DFT results

HSE06 run on orthorhombic Pd-Pt-Au-In compound PdPtAuIn (Pmmm) finished: theoretical band gap with SOC = 0.00 eV